Calculated properties

compound	space group	case	theory	remark	result
Hf2BiSb	P4mm	121Sb Mössbauer spectrum	r2SCAN	-	isomer shift (IS) at the Sb site relative to InSb 0.27 mm/s; Sb quadrupole coupling constant -2.64 mm/s; electric field gradient Vzz at Sb 6.01 ×10²¹ V/m²; asymmetry parameter of the electric field gradient at Sb 0.00
La2FeInO6	P21/c	-	r2SCAN+U	-	E_above_hull 24 meV per atom; crystal density 6.85 g/cm³
C15H16ClN3O4	P-1	-	r2SCAN+rVV10	-	electric field gradient Vzz at Cl -0.75 ×10²¹ V/m²; asymmetry parameter of the electric field gradient at Cl 0.78; Cl quadrupolar coupling constant CQ (absolute value) 1.48 MHz; Cl NQR frequency ν_NQR (highest line) 0.811 MHz
Ag2AuGeSe4	I-4	-	r2SCAN+rVV10	-	cell volume per atom 25.1 Å3/atom
Hf2Ti3N4	P-3m1	-	r2SCAN	-	volume-normalised absorption cross-section of a small spherical particle in water over 400–700 nm 25 μm²/μm³; volume-normalised absorption cross-section of a small spherical particle in water over 700–1350 nm 6.2 μm²/μm³
Ce2Fe12Co5	R-3m	-	r2SCAN	-	N_5d(EF) of Ce in states/(eV·Ce atom) 0.49; N_4f(EF) of Ce in states/(eV·Ce atom) 1.67; N_3d(EF) of Fe in states/(eV·Fe atom) 0.68; N_3d(EF) of Co in states/(eV·Co atom) 0.83
CaMg3Ag	Cmmm	-	r2SCAN	metallic, and in good metals electrons carry most of the heat	K/G 1.82; longitudinal acoustic velocity 4.80 km s⁻¹; transverse sound velocity 2.70 km s⁻¹; mean acoustic wave velocity 3.01 km s⁻¹; Debye temp. 308 K; minimum lattice contribution to the thermal conductivity 0.67 W/(m·K)
Ti6AlBi2	P-62m	-	r2SCAN	-	formation energy per atom -0.25 eV/atom
ScMn2Si2	I4/mmm	-	r2SCAN	-	L* (CIELAB colour) 76; a* coordinate in CIELAB color space 4; b* (CIELAB color) 0.00; chroma (C*ab) 4
CuZn(SO4)2	C2/m	-	HSE06	-	theoretical band-gap energy 3.40 eV
Fr2MgF4	I4/mmm	-	HSE06	-	theoretical lowest direct bandgap 7.59 eV; theoretical Eg (with SOC) 7.08 eV; theoretical Eg^dir (with SOC) 7.08 eV
In2NpCl8	C2/m	-	r2SCAN+rVV10	-	formation energy per atom -1.66 eV/atom
RbIrWO6	Imma	-	r2SCAN	-	theoretical band-gap energy 0.00 eV
ZrTi4N6	Cmcm	-	r2SCAN	-	formation energy per atom -1.83 eV/atom
Gd6RuCl10	P-1	-	HSE06	-	theoretical band-gap energy 0.70 eV
RbK2AgBr4	Cmcm	-	r2SCAN+rVV10	-	energy spacing of the two uppermost valence bands 0.00 eV
MnFeRh14	P4/mmm	-	r2SCAN	-	3d-projected electron count per Mn site in the occupied bands 5.5; DOS-weighted average of E − EF over occupied Mn 3d states -2.81 eV; 3d-projected electron count per Fe site in the occupied bands 6.4; DOS-weighted average of E − EF over occupied Fe 3d states -3.72 eV; 4d-projected electron count per Rh site in the occupied bands 8.2; DOS-weighted average of E − EF over occupied Rh 4d states -3.03 eV
Tl2NiAsF6	P-1	-	r2SCAN+U	-	E_above_hull 171 meV per atom; crystal density 6.65 g/cm³; E_form (SOC) -1.881 eV/atom
ScPd2In7	I4/mmm	-	r2SCAN	-	ρλ figure of merit along the worst transport axis 27.0 ×10⁻¹⁶ Ω m²
Sr3GdRhO6	R-3c	-	r2SCAN shifted to the HSE06 gap	-	index of refraction at 589 nm for light polarized perpendicular to the c-axis 2.06; refractive index at 589 nm for light polarized along c 2.19
C10H12N8S2Zn	C2/c	-	r2SCAN+rVV10	-	E_above_hull 212 meV per atom; atomization energy per atom 4.63 eV/atom; crystal density 1.62 g/cm³
SrV2TeO8	C2/m	-	r2SCAN	-	K/G 1.85; longitudinal acoustic velocity 4.73 km s⁻¹; transverse sound velocity 2.65 km s⁻¹; mean acoustic wave velocity 2.95 km s⁻¹; Debye temp. 352 K; minimum lattice contribution to the thermal conductivity 0.89 W/(m·K)
Y4PtAu3	Pmm2	-	r2SCAN	-	imaginary part of the interband dielectric function at 0.5 eV 70; imaginary part of the interband dielectric function at 0.75 eV 56; imaginary part of the interband dielectric function at 1 eV 39; imaginary part of the interband dielectric function at 1.25 eV 29; imaginary part of the interband dielectric function at 1.5 eV 19; imaginary part of the interband dielectric function at 2 eV 11
Pd5Zn6	Immm	-	r2SCAN	-	4d-projected electron count per Pd site in the occupied bands 9.6; DOS-weighted average of E − EF over occupied Pd 4d states -3.40 eV; 3d-projected electron count per Zn site in the occupied bands 10; DOS-weighted average of E − EF over occupied Zn 3d states -7.46 eV